DFT results

With GGA-PBEsol, we obtain for BaSrTi2O6 (Amm2, orthorhombic) a lowest optical phonon at the zone centre (negative if imaginary) of -47.92 cm⁻¹. With MACE-MPA-0 (machine-learned potential), we obtain for SrCaScTcO6 (F-43m) a lowest optical phonon at the zone centre (negative if imaginary) of -178.7 cm⁻¹. With MACE-MPA-0+D3(BJ) (machine-learned potential), we obtain for Zn4GeSiO8 (I-4) a lowest optical phonon at the zone centre (negative if imaginary) of 87.90 cm⁻¹. With SevenNet-0 (machine-learned potential), we obtain for Ta3Co3Ge2Si (P-6, hexagonal) a lowest optical phonon at the zone centre (negative if imaginary) of 66.73 cm⁻¹.